1. InGa5As5Sb [P3m1]: HISS CBM effective mass 0.07 m_0
2. 4H-ZnS [P63mc], +1% uniaxial strain along [0001], other dimensions held: vdW-DF E_strained − E_unstrained 0.912 meV/atom, uniaxial stress (+ tensile, − compressive) 1.289 GPa
3. Pt1 S1 Se3 Ti1 [P3m1], using the ZrPtSSe3 cell parameters: r²SCAN+D3(BJ) lowest optical-branch frequency at the BZ center (negative for an imaginary mode) 23.13 1/cm
4. chalcopyrite silver gallium ditelluride, uniaxially strained by -2.25% along [110]: MACE-MPA-0 (machine-learned potential) lowest optical-branch frequency at the BZ center (negative for an imaginary mode) 33.44 1/cm
5. Mo3 Nb1 Ta2 [R-3m]: PET-OMAD-S (machine-learned potential) elastic stiffness c44 52.09 GPa, ν_VRH 0.376, longitudinal wave velocity of the polycrystalline aggregate 4.901 km/s, polycrystalline transverse sound velocity 2.183 km/s, Debye temperature derived from elastic moduli 285.5 K
6. Al3 Hf2 Ir3 Mg3 Ti1 [Imm2], (001)-plane biaxial strain: -0.75%: PBEsol E_strained − E_unstrained 0.869 meV/atom, mean in-plane stress σ_∥ (positive = tensile) -1.185 GPa
7. C2 Si2 Ta1 V3 [P3m1]: MACE-MPA-0 (machine-learned potential) elastic stiffness c44 142.6 GPa, ν_VRH 0.275, longitudinal wave velocity of the polycrystalline aggregate 6.954 km/s, polycrystalline transverse sound velocity 3.873 km/s, Debye temperature derived from elastic moduli 561.3 K
8. Ga3BN2P2 [P3m1], on the lattice of Al3BN2P2: HSE06 lowest optical-branch frequency at the BZ center (negative for an imaginary mode) 68.29 1/cm
9. Nb1 Pd4 [I4/m], (001) biaxial strain, ε_∥ = -1.5%, ε_⊥ = 0: HSE06 lowest optical-branch frequency at the BZ center (negative for an imaginary mode) 140.3 1/cm
10. Ag1 Al1 Zr1 [P-6m2], uniaxially strained by +0.75% along [0001]: HSE06 lowest optical-branch frequency at the BZ center (negative for an imaginary mode) 109.6 1/cm
11. Bi1 In2 Sb1 Sn2 [P-4m2]: r2SCAN average volume per atom 33.0 Å³ per atom
12. Be3 Cd3 Se4 Te2 [P3m1]: WC (remark: doubtful: it includes the strain energy of another functional's geometry) ΔH_f -0.47 eV atom⁻¹